Computed values

Al3C2NTi9 (space group No. 164) (-1.2% (10-10) biaxial strain) was studied in GGA-PBEsol, where its D(E) averaged from about 0.4 eV below to about 0.4 eV above EF equals 0.757 states/eV per atom, its ΔE vs. the undeformed cell equals 3.960 meV per atom and its average in-plane stress (tensile positive) equals -3.737 GPa.
Within HSE06 hybrid DFT, Cr2Co3Ir3 (space group Fmmm) (remark: doubtful: the cell isn't fully relaxed) is found to have a ΔHf of 0.04 eV per atom.